r2SCAN run on Hf₂Cu₂Ga (P4/mbm) finished: absolute value of the nuclear quadrupole coupling constant of copper = 13.3 MHz, highest zero-field quadrupole resonance frequency of the Cu nuclei = 7.64 MHz, principal EFG component V_zz at the Ga site = 3.73 ×10²¹ V/m², asymmetry parameter of the electric field gradient at Ga = 0.00, absolute value of the nuclear quadrupole coupling constant of gallium = 15.4 MHz, highest zero-field quadrupole resonance frequency of the Ga nuclei = 7.72 MHz
r2SCAN run on LaMnS₃ (Pnma) finished: cell volume per atom = 20.3 Å3/atom
r2SCAN+U run on MnFe2Sb2(PO4)6 (R-3) finished: mean Bader basin volume V_Bader of Mn = 12.2 Å³, mean Bader basin volume V_Bader of Fe = 7.5 Å³, mean Bader basin volume V_Bader of Sb = 8.4 Å³, mean Bader basin volume V_Bader of P = 2.8 Å³, mean Bader basin volume V_Bader of O = 15.4 Å³
r2SCAN run on Mn₂CuGa₄ (I4/mmm) finished: spectral width of the indefinite-permittivity range = 0.00 eV, mean imaginary part of the interband dielectric function from 800 to 2500 nm = 29